First-principles data

According to r2SCAN meta-GGA, Ta3Pb3C4Ge2 (Pmm2) (remark: doubtful: it includes the strain energy of another functional's geometry) has an E_form of 0.87 eV per atom.